DFT results

Within PBEsol ΔSCF on r²SCAN+rVV10 geometries, a surface Mo atom (bonded to 10 Mo, and to 2 Cl of the adsorbate; 0.2 Å above the adsorbate-free surface's top heavy atom) beside the adsorbed product of the step WCl4* → WCl3* + Cl* (earlier: WCl5 dissociates at its bond to Cl) on adsorbate-free Mo(110) (adsorbed at a surface density of 0.89 × 10¹⁴ per cm²) (remark: its lab check passed, but had no case like this; the product may have lower forms) is found to have a Mo 3d5/2 BE (vs. E_F, one-point calibration to experiment) of 227.91 eV and a Mo 3d5/2 binding energy shift relative to the substrate peak of 0.02 eV.